DFT results

r²SCAN run on In3Bi3Se3S5 (P1) finished: volume = 28.3 Å³/atom
HSE run on CaNiSiGe2 (I4mm), (100) face, film 8.4 angstroms in thickness finished: theoretical band gap = 0.00 eV